We ran LDA on Ge incorporated on the Al sublattice (site 3 of 4) in ordered Sc0.5Al0.5N [Pm, #6] (sublattice concentration 1/8) (remark: doubtful: it includes the strain energy of another functional's geometry) and found that its energy of substitution is 3.68 eV. When In incorporated on the Ag sublattice (14-fold site) in Ag3ScCa2 [P4/mmm, #123] (sublattice concentration 1/12) is calculated with MS-PBEl (remark: doubtful: it includes the strain energy of another functional's geometry), the energy of substitution is -0.21 eV. We ran MACE-MPA-0 (machine-learned potential) on Zr incorporated on the Sc sublattice in Al3Ga2PtSc3 [P-62m, #189] (sublattice concentration 1/9) and found that its energy of substitution is 0.14 eV. When Cl incorporated on the Se sublattice (site 2 of 2) in Pt3Se4 [R-3m, #166] (sublattice concentration 1/16) is calculated with rVV10, the energy of substitution is -0.10 eV. We ran GAM on Sb substituting for Se (next to 3 Zr) in ZrSn3S6Se2 [P3m1] (1 in 6) (remark: doubtful: it includes the strain energy of another functional's geometry) and found that its energy of substitution is 2.22 eV. We ran r2SCAN on Sc substituting for Ga (site 2 of 2) in gamma-GaSe [R3m] (1 in 14) (remark: doubtful: it includes the strain energy of another functional's geometry) and found that its energy of substitution is -1.05 eV. We ran PET-OMat-S (machine-learned potential) on Lu incorporated on the Ti sublattice in Ni4Ti3 [R-3, #148] (sublattice concentration 1/12) and found that its energy of substitution is 0.15 eV. We ran r2SCAN on Al incorporated on the Co sublattice in NiCoB [Fdd2, #43] (sublattice concentration 1/8) and found that its energy of substitution is -0.28 eV. We ran rVV10 on As incorporated on the S sublattice (site 5 of 6) in VWS3Te [P3m1, #156] (sublattice concentration 1/18) and found that its energy of substitution is 1.38 eV. We ran SevenNet-0 (machine-learned potential) on Cu incorporated on the Ti sublattice (site 2 of 2) in D024 Pt3Ti [P63/mmc, #194] (sublattice concentration 1/8) and found that its energy of substitution is 2.73 eV. When Si substituting for As (site 1 of 2) in InGa5P3As3 [Pmm2] (1 in 6) is calculated with BEEF-vdW, the energy of substitution is 1.41 eV. When As incorporated on the S sublattice (site 1 of 4) in Bi5SbS4Te5 [P3m1, #156] (sublattice concentration 1/12) is calculated with LDA (remark: doubtful: it includes the strain energy of another functional's geometry), the energy of substitution is 0.95 eV. We ran rVV10 on Ge incorporated on the P sublattice in H3Sn2PCO3Cl2 [P-1, #2] (sublattice concentration 1/4) and found that its energy of substitution is 3.53 eV. When In substituting for Au in SrMgAu2Ge2 [C2/m] (1 in 8) is calculated with LDA (remark: doubtful: it includes the strain energy of another functional's geometry), the energy of substitution is 1.05 eV. When S incorporated on the N sublattice in PdV3N [R-3m, #166] (sublattice concentration 1/7) is calculated with PBEsol, the energy of substitution is 3.32 eV. When Fe substituting for Ni (site 1 of 2) in Ni3AgAl4 [P4/mmm] (1 in 12) is calculated with PBEsol, the energy of substitution is 0.51 eV. When F incorporated on the C sublattice (2-fold site) in Mg2C3 (magnesium sesquicarbide) [P21/c, #14] (sublattice concentration 1/18) is calculated with HSE06, the energy of substitution is 4.34 eV. When Se substituting for O (site 8 of 8) in MgZn3W4O16 [P2] (1 in 32) is calculated with r2SCAN, the energy of substitution is 4.80 eV. When Ti incorporated on the vanadium sublattice (site 1 of 2) in Mo3V4 [R-3m, #166] (sublattice concentration 1/16) is calculated with TM (remark: doubtful: it includes the strain energy of another functional's geometry), the energy of substitution is 0.29 eV. When As incorporated on the Si sublattice in GeSiC [I-4m2, #119] (sublattice concentration 1/10) is calculated with LDA (remark: doubtful: it includes the strain energy of another functional's geometry), the energy of substitution is 1.35 eV. We ran r2SCAN on Ag substituting for Pd (next to 4 Au and 8 Pd) in Pd5Au2Cu [I4/mmm] (1 in 20) and found that its energy of substitution is -0.02 eV. When Ga incorporated on the Ge sublattice (site 3 of 3) in Sn3Ge3Se2Te4 [P1, #1] (sublattice concentration 1/6) is calculated with optB88-vdW (remark: doubtful: it includes the strain energy of another functional's geometry), the energy of substitution is -0.08 eV. We ran PBEsol on Pb incorporated on the Ga sublattice in GaPdRhTi [I-4m2, #119] (sublattice concentration 1/8) and found that its energy of substitution is 1.85 eV. When Bi incorporated on the S sublattice (site 1 of 4) in 8H-zinc sulphide (sublattice concentration 1/32) is calculated with r²SCAN+rVV10, the energy of substitution is 4.08 eV. We ran r²SCAN+SOC on Ge incorporated on the Si sublattice (9-fold site) in Rh6BaSi4 [P-6m2, #187] (sublattice concentration 1/12) (remark: doubtful: it includes the strain energy of another functional's geometry) and found that its energy of substitution is 0.99 eV. We ran BEEF-vdW on Zn incorporated on the Ag sublattice in AgZrHf [P4/nmm, #129] (sublattice concentration 1/8) (remark: doubtful: it includes the strain energy of another functional's geometry) and found that its energy of substitution is -0.17 eV. When Al incorporated on the Zn sublattice (site 4 of 4) in Zn2MgO3 [Pm, #6] (sublattice concentration 1/16) is calculated with PBEsol, the energy of substitution is -2.88 eV. When S substituting for P in IrPTe [Pca21] (1 in 8) is calculated with PET-OMAD-S (machine-learned potential), the energy of substitution is 0.67 eV. When Ga incorporated on the Hf sublattice in HfSi2 (hafnium disilicide) [C2/c, #15] (sublattice concentration 1/10) is calculated with PBEsol, the energy of substitution is 3.99 eV. When Li incorporated on the Zn sublattice in Ta2ZnN4 [I41/amd, #141] (sublattice concentration 1/4) is calculated with PBEsol, the energy of substitution is 0.40 eV. When Cl incorporated on the F sublattice (next to 4 Rb) in PdRb3F5 [P4/mbm, #127] (sublattice concentration 1/20) is calculated with r2SCAN, the energy of substitution is 1.60 eV. We ran BEEF-vdW on Co incorporated on the Ga sublattice in hexagonal GaInO3 [P63/mmc, #194] (sublattice concentration 1/8) (remark: doubtful) and found that its energy of substitution is 2.95 eV.